First-principles data

* CuCdCl$_4$·4H$_2$O (space group #2): r²SCAN+U+rVV10 magnetic moment per atom 0.1 μ_B/atom
* CsTl2NpBr8 (space group P2/m): r²SCAN+U abs(m$_{spin}$) on Np (SOC) 2.82 μB, net spin moment with SOC 1.95 μB per formula unit
* Ce3 K3 S8 Ti1 (space group #166): r²SCAN+rVV10 plasma frequency ω$_p$ 0.35 eV, √⟨v_F²⟩ 0.54 ×10⁵ m/s, resistivity–mean free path product (ρλ) 342 ×10⁻¹⁶ Ω m², ω$_p$,min 0.11 eV, ω$_p$,max 0.42 eV, product of bulk resistivity and mean free path (ρ$_{0λ}$) along the optimal axis 240 ×10⁻¹⁶ Ω m²
* Cr1 F6 Zn2 (space group #14): r²SCAN+U bulk/shear modulus ratio 2.50, longitudinal speed of sound 4.57 km s⁻¹, transverse speed of sound 2.33 km s⁻¹, average speed of sound 2.62 km s⁻¹, Debye temperature 335 K, minimum lattice thermal conductivity 0.95 W/mK
* Al6 Cu1 Si2 (space group #189): r²SCAN Cu 3d PDOS per atom integrated over occupied states 9.7, Cu 3d-band center vs. E$_F$ (occupied states) -4.84 eV, Al 3p PDOS per atom integrated over occupied states 2.0, Al 3p-band center vs. E$_F$ (occupied states) -5.04 eV, Si 3p PDOS per atom integrated over occupied states 3.0, Si 3p-band center vs. E$_F$ (occupied states) -4.21 eV
* Ca1 F5 Mo1 (space group #14): r²SCAN+U hole effective mass along [010] 31 mₑ
* C$_{18}$H$_{20}$N$_2$S$_2$ (space group #2): HSE06 calculated E$_g$^dir 3.76 eV, calculated SOC-corrected band gap 3.55 eV
* B2 Er5 F9 O6 (space group #15): r²SCAN conduction-band effective mass 1.00 mₑ
* Y2Rh3ZnSi4 (space group P-4m2): r²SCAN lightness (L*) 74, a* value 4, color parameter b* 7, C* (CIELAB color) 8
* Ga6 Hf1 Mn6 (space group #44): r²SCAN bulk modulus K 93 GPa
* Co1 Hf2 Ni1 (space group #225): r²SCAN Re(ε) at 633 nm 1.3, optical dielectric constant (imaginary part, 633 nm) 16
* Cu1 Fe2 Pt3 (space group #123): r²SCAN bare intraband plasma frequency ħω_p 6.65 eV, unscreened plasma energy (minimum over polarisation directions) 5.88 eV, plasmonic figure of merit −ε′/ε″ at 633 nm 0.15, solar energy absorption of an opaque layer 35 %, VLT (10 nm film) 17 %, width of the energy range where the principal components of Re ε differ in sign 0.00 eV
* Co2 Se2 Zr7 (space group #44): r²SCAN resistivity–mean free path product along the worst axis 52.3 ×10⁻¹⁶ Ω m²
* Bi2 P2 Pd1 Pt7 (space group #139): r²SCAN stiffness coefficient c$_{11}$ 210 GPa, stiffness coefficient c$_{12}$ 149 GPa, stiffness coefficient c$_{13}$ 109 GPa, stiffness coefficient c$_{33}$ 227 GPa, stiffness coefficient c$_{44}$ 35.2 GPa, stiffness coefficient c$_{66}$ 87.5 GPa
* Sr(HF2)F (space group P21/c): r²SCAN m*$_{DOS}$ (electrons) 0.57 mₑ, effective density of states in the conduction band at 300 K 1.1e+19 cm⁻³, splitting between the lowest and second-lowest conduction bands 1.76 eV, effective hole mass 20 mₑ, density of states effective mass of holes 21 mₑ, N$_v$ at 300 K 2.5e+21 cm⁻³
* As1 Hf4 P2 Sb1 (space group #187): r²SCAN size of the As NMR quadrupolar coupling C$_Q$ 9.47 MHz, highest NQR transition frequency for As 4.73 MHz, EFG tensor eigenvalue V$_{zz}$ for P 0.52 ×10²¹ V/m², (V$_{xx}$ − V$_{yy}$)/V$_{zz}$ at the P site 0.00
* Y2Al3Sn (space group Pmm2): r²SCAN N(E$_F$) with SOC 0.39 per eV per atom
* CdZnSe2 (space group Cm): r²SCAN+rVV10 stiffness coefficient c$_{11}$ 98.9 GPa, stiffness coefficient c$_{12}$ 36.6 GPa, stiffness coefficient c$_{13}$ 45.8 GPa, stiffness coefficient c$_{22}$ 91.9 GPa, stiffness coefficient c$_{23}$ 48.8 GPa, stiffness coefficient c$_{33}$ 90.0 GPa
* Ag1 Pt1 Zn4 (space group #12): r²SCAN (remark: metallic, and in good metals electrons carry most of the heat) bulk/shear modulus ratio 3.50, longitudinal speed of sound 4.01 km s⁻¹, transverse speed of sound 1.83 km s⁻¹, average speed of sound 2.06 km s⁻¹, Debye temperature 251 K, minimum lattice thermal conductivity 0.72 W/mK
* Cl8 Li3 Mn2 (space group #12): r²SCAN+U volume per atom 21 Å^3/atom
* Bi1 La1 Sn2 (space group #123): r²SCAN+rVV10 E$_f$ -0.6 eV per atom
* Bi2 La4 P1 Sb1 (space group #10): r²SCAN+rVV10 λ$_{dip}$ (reflectance) 610 nm, R at the reflectance dip 32 %
* melilite-type Sr$_2$MnGe$_2$O$_7$: r²SCAN+U Weiss constant θ -9.3 K
* C2 Ca3 Ni6 Pt1 (space group #166): HSE06 calculated energy gap 0.0 eV